## Sc2In2S (R-3m)
HSE results
density of states within about 0.4 eV of the Fermi level: 0.487 states/eV per atom

## TaVO5 (Pnma), carbon substitutional on oxygen (site 3 of 4), 1 out of 20
BEEF-vdW results
net spin moment of the cell: 2 μB

## Zr5Rh2Pt (Fmmm), neutral rhodium monovacancy, vs. pure elements, 32 atoms/cell
GGA-PBEsol results
formation energy: 1.78 eV

## Zr3O (P6322), selenium substitutional on oxygen, 1 out of 6
r²SCAN results
substitution energy: 4.36 eV

## GaAlS2Se (Cm), Cd substituting for Al, 1 in 6
B1WC results
theoretical widest gap near the Fermi level: 1.894 eV
theoretical gap between filled and empty levels: 0.654 eV
net spin moment of the cell: 1 μB
largest spin moment on one atom: 0.406 μB

## stannite Cu2HgSnSe4 (I-42m), Nb substituting for Sn, 1 in 4
PBEsol+DMFT results
largest lasting moment of a d shell in the paramagnet: 0.541 μB
largest instantaneous moment of a d shell: 1.756 μB

## SrCoZnP (P4/nmm), (101) face, t_film = 3.5 Å
HSE results
remark: doubtful
work function: 3.97 eV

## Pb2GeTe2Se (C2/c)
GGA-PBEsol results
formation energy: -0.29 eV per atom

## CsH4AlO2F4 (C2/c), neutral hydrogen interstitial, vs. pure elements, 24 atoms/cell
DFT-LDA results
remark: doubtful: it includes the strain energy of another functional's geometry
formation energy: 2.57 eV

## α-PbO2-type SnO2, rhenium substitutional on tin, 1 out of 8
r²SCAN results
remark: doubtful
substitution energy: 1.48 eV

## Na5Cl4Br (C2/m), (010) face, t_film = 4.0 Å
HSE results
mean distance to the nearest neighbour: 2.645 Å
distance between the film's outermost nuclei: 2.719 Å
shortest distance between two atoms: 2.625 Å

## Pd2PtB2 (C2)
PET-OMAD-S (machine-learned potential) results
formation energy: -0.22 eV per atom